Calculated properties

## SiGe7 in R3m, neutral Ge vacancy (site 3 of 3), under +1.6% of biaxial strain in the (111) plane, 32-atom cell
GGA-PBEsol results
mean outward relaxation of the nearest neighbours around the defect: -0.202 angstrom
largest host-atom relaxation distance: 0.258 angstrom

## ordered MgGa1.5Al0.5O4 in Cm, neutral Ga monovacancy (VGa) (4-fold site), 28-atom supercell
GGA-PBE results
mean outward relaxation of the nearest neighbours around the defect: 0.231 angstrom
largest host-atom relaxation distance: 0.259 angstrom

## ordered AlAs0.5Sb0.5 in P-4m2, neutral Sb antisite on the As site (SbAs), 32-atom supercell
GGA-PBE results
mean outward relaxation of the nearest neighbours around the defect: 0.136 angstrom
largest host-atom relaxation distance: 0.149 angstrom

## Al1 I1 Mg2 N2 in I-4m2, neutral N monovacancy (VN), 30-atom supercell
r2SCAN meta-GGA results
mean outward relaxation of the nearest neighbours around the defect: 0.067 angstrom
largest host-atom relaxation distance: 0.213 angstrom

## Hf1 S2 Se2 Sn1 in Pm, neutral Se antisite on the Sn site (SeSn), 24-atom supercell
PBE+D3(BJ) results
mean outward relaxation of the nearest neighbours around the defect: -0.019 angstrom
largest host-atom relaxation distance: 0.124 angstrom

## M-YTaO4, neutral Ta monovacancy (VTa), 24-atom supercell
GGA-PBE results
mean outward relaxation of the nearest neighbours around the defect: 0.199 angstrom
largest host-atom relaxation distance: 0.379 angstrom

## MgHgSe2 in Cm, neutral Hg vacancy, under +2% of biaxial strain in the (10-10) plane ({211} on the underlying cubic axes), 36-atom cell
DFT-LDA results
mean outward relaxation of the nearest neighbours around the defect: -0.235 angstrom
largest host-atom relaxation distance: 0.319 angstrom

## ordered Mg0.5Zn0.5S0.5Se0.5 in P3m1, neutral Se antisite on the S site (SeS) (site 3 of 3), 48-atom supercell
GGA-PBEsol results
mean outward relaxation of the nearest neighbours around the defect: 0.080 angstrom
largest host-atom relaxation distance: 0.088 angstrom

## Al3 Mg1 in Cmmm, neutral Al monovacancy (VAl) (next to 8 Al and 4 Mg), 32-atom supercell
GGA-PBEsol results
mean outward relaxation of the nearest neighbours around the defect: -0.022 angstrom
largest host-atom relaxation distance: 0.086 angstrom

## Cd1 In1 O4 Sc1 in R3m, neutral In monovacancy (VIn), 28-atom supercell
GGA-PBE results
mean outward relaxation of the nearest neighbours around the defect: 0.284 angstrom
largest host-atom relaxation distance: 0.354 angstrom

## Mg1 O3 Zn2 in R3, neutral Mg monovacancy (VMg) (site 1 of 2), 24-atom supercell
GGA-PBEsol results
mean outward relaxation of the nearest neighbours around the defect: 0.201 angstrom
largest host-atom relaxation distance: 0.220 angstrom

## MgHg3Zn2S6 in P3m1, neutral Hg vacancy (site 2 of 3), 36-atom cell
GGA-PBE results
mean outward relaxation of the nearest neighbours around the defect: -0.176 angstrom
largest host-atom relaxation distance: 0.220 angstrom